According to ωB97X-D3(BJ), gaseous Zr(NHMe)(NMe2)3⁺ (doublet, cation of: tris(dimethylamido)(methylamido)zirconium) has a charge on the Zr atom from Hirshfeld population analysis (HPA) of 0.71 e, a Hirshfeld partial charge on the NHCH3 group of -0.07 e, a minimum Hirshfeld fragment charge q(NMe₂) of one dimethylamido ligand of -0.02 e, a most positive Hirshfeld (stockholder) charge on a coordinated N(CH₃)₂ group of 0.39 e, a net Hirshfeld spin population at the Zr site of -0.01 and a Hirshfeld α−β population summed over the NHMe ligand of 0.01. According to ωB97X-D3(BJ), gaseous Zr(NMe2)3(OSiH3)⁻ (doublet, anion of: tris(dimethylamido)(siloxo)zirconium) (remark: the ion is at best metastable) has a charge on the Zr atom from Hirshfeld population analysis (HPA) of 0.53 e, a minimum Hirshfeld fragment charge q(NMe₂) of one dimethylamido ligand of -0.37 e, a most positive Hirshfeld (stockholder) charge on a coordinated N(CH₃)₂ group of -0.35 e, a Hirshfeld population charge on the siloxy ligand of -0.48 e, a net Hirshfeld spin population at the Zr site of 0.76 and a Hirshfeld spin population on each NMe2 ligand of 0.07.